[hybrid DFT (HSE06)] MgCuIn (space group F-43m): bulk elastic modulus = 58 GPa
[PET-OMat-S (machine-learned potential)] Cs2LaBiTe4 (space group P2/m): bulk elastic modulus = 24 GPa
[DFT-PBEsol] Cs3Li3As2 (space group R-3m, No. 166): bulk elastic modulus = 16 GPa
[SevenNet-l3i5 (machine-learned potential)] magnesium metaborate (space group C2/c, No. 15): bulk elastic modulus = 136 GPa
[PET-MAD-S 1.6 (machine-learned potential)] Hg3PClI2 (space group Pm): bulk elastic modulus = 18 GPa
[DFT-PBEsol] Cd6ZnS7 (space group R3m, No. 160): bulk elastic modulus = 63 GPa
[PET-OMAD-S (machine-learned potential)] CsMgSb (space group P4/nmm, No. 129): bulk elastic modulus = 19 GPa
[rVV10] Pb3Cl3I2Br (space group R3, No. 146): bulk elastic modulus = 18 GPa
[DFT-PBEsol] NbNi8 (space group I4/mmm, No. 139): bulk elastic modulus = 231 GPa
[hybrid DFT (HSE06)] Al3InSe4 (space group Pm-3m, No. 221): bulk elastic modulus = 63 GPa
[PET-MAD-S 1.6 (machine-learned potential)] TiPtAu (space group P4/nmm): bulk elastic modulus = 161 GPa
[DFT-PBEsol] Ta2VN3 (space group Cm): bulk elastic modulus = 355 GPa
[DFT-PBEsol] Ti5Ni3 (space group P4/mmm, No. 123): bulk elastic modulus = 155 GPa
[DFT-PBEsol] Ni2CuSn (space group I4/mmm, No. 139): bulk elastic modulus = 174 GPa
[SevenNet-l3i5 (machine-learned potential)] MgZn4O5 (space group I-4): bulk elastic modulus = 129 GPa
[hybrid DFT (HSE06)] Ni2AgSb (space group Fm-3m, No. 225): bulk elastic modulus = 146 GPa
[PET-MAD-S 1.6 (machine-learned potential)] Rb2LaBiTe4 (space group P2/m, No. 10): bulk elastic modulus = 28 GPa
[DFT-PBEsol] ZrV5Ga2N2 (space group Amm2, No. 38): bulk elastic modulus = 181 GPa
[DFT (LDA)] Mg2SCl2 (space group R-3m, No. 166): bulk elastic modulus = 42 GPa
[PET-OMat-S (machine-learned potential)] HfZnNi (space group I4mm): bulk elastic modulus = 129 GPa
[DFT-PBEsol] Cd3ZnS3Te (space group R3m, No. 160): bulk elastic modulus = 58 GPa
[DFT-PBEsol] CsRb2SbF6 (space group R3, No. 146): bulk elastic modulus = 20 GPa
[MACE-MPA-0 (machine-learned potential)] Pd7Fe (space group Fm-3m, No. 225): bulk elastic modulus = 160 GPa
[PET-MAD-S 1.6+D3(BJ) (machine-learned potential)] Ba2SrS3 (space group P-3m1, No. 164): bulk elastic modulus = 49 GPa